First-principles data

| Compound | Symmetry | Theory | Average volume per atom [Å³/atom] |
|---|---|---|---|
| CuAgN2C2O2 | C2/m | LDA | 13.4 |
| HgPb2Cl4 | C2/m | PET-OMAD-S (machine-learned potential) | 35.0 |